First-principles data

Formula  Case  Method  Remark  Oxygen-17 isotropic hyperfine coupling (HFC) [MHz]  Principal ¹⁷O hyperfine coupling constant of smallest magnitude [MHz]  Principal ¹⁷O hyperfine coupling constant of intermediate magnitude [MHz]  ¹⁷O HFC tensor principal value of greatest magnitude [MHz]
a-InGaZnO4 (low density, 4.75 g/cc)  O atom (neighbours Ga at 1.86 Å (which has 4 O), Zn at 1.91 Å (3 O), Ga at 2.05 Å (5 O); 2.7 Å from the defect) at interstitial H (charge 0; as H on metal; nearest metals Zn at 1.6 Å, Ga at 3.5 Å, Ga at 4.1 Å, Ga at 4.2 Å and In at 4.4 Å)  HSE06 on r2SCAN geometries  a learned potential made the glass; this form is never the stable one in HSE06  -44.0  -17.0  -17.0  -97.0